First-principles data

Bi1 Hf1 Pt2 Sc1 Sn1 (P-4m2) / r²SCAN / average volume per atom 22.0 A^3/atom
Ge5Te2 (P-4m2) / rev-vdW-DF2 / magnetic moment per atom 0.00 Bohr magnetons per atom
Al1 Ca1 Li1 Mg1 S4 (Pc) / PBEsol / magnetic moment per atom 0.00 Bohr magnetons per atom
KSbSeS (P1) / r2SCAN+rVV10 / bulk elastic modulus 17 GPa